1. Co1 Fe1 O5 V1 (space group C2/m, No. 12): r2SCAN+U density ρ 3.94 g/cc, E_compound − E_competing phases 38 meV atom⁻¹
2. Ba4 Pt7 Si2 (space group R-3m, No. 166): r2SCAN density ρ 11.09 g/cc, E_compound − E_competing phases 7 meV atom⁻¹, cohesion energy 5.33 eV per atom, N(EF) 0.44 per eV per atom
3. Co3 Mn2 Sb1 (space group P-3m1, No. 164): r2SCAN density ρ 8.89 g/cc, cohesion energy 4.03 eV per atom, N(EF) 0.29 per eV per atom
4. BiCdO2I (space group P21/m): r2SCAN+rVV10 density ρ 7.30 g/cc, E_compound − E_competing phases -4 meV atom⁻¹, cohesion energy 3.40 eV per atom
5. Mn9O8Cl2 (space group C2/m): r2SCAN+U density ρ 4.78 g/cc, E_compound − E_competing phases 40 meV atom⁻¹
6. As1 Li1 Tc1 (space group P4/nmm, No. 129): r2SCAN density ρ 5.97 g/cc, E_compound − E_competing phases 135 meV atom⁻¹, cohesion energy 3.92 eV per atom, N(EF) 0.36 per eV per atom
7. Ca2 O12 Ti5 (space group C2/m, No. 12): r2SCAN density ρ 3.55 g/cc, cohesion energy 6.59 eV per atom
8. In1 Na3 O8 V2 (space group C2/m, No. 12): r2SCAN density ρ 3.71 g/cc, E_compound − E_competing phases -27 meV atom⁻¹, cohesion energy 5.06 eV per atom